DFT results

formula & symmetry & functional & result \\
\hline
LuAuO₂ & R-3m & hybrid DFT (HSE06) & theoretical smallest direct gap 3.57 eV; mass per unit volume 10.62 g/cm3 \\
Ba2SnTe3 & Imm2 & r²SCAN+rVV10 & E_f -1.5 eV/atom \\
RaMn₂Bi₂ & I4/mmm & r²SCAN+rVV10 & magnetic moment per atom 0.0 Bohr magnetons per atom \\
Pd₅AgP & P4/mmm & DFT (r2SCAN) & energy released upon reaction with solid S 0.84 eV/atom \\